Computed values

monoclinic HfO2 in P2_1/c, monoclinic, W_Hf center, total magnetization (μB): 2 for q = -2, 1 for q = -3, metastable minimum for q = -2 by DD-r2SCAN (remark: one charge is never the lowest (negative U); the same atoms are lower as another defect; the carrier changes its orbital on the way; one vibration describes it poorly; such barriers missed their lab check, and real ones can be far lower) -> classical electron capture barrier at charge -2 from the configuration coordinate diagram 0.55 eV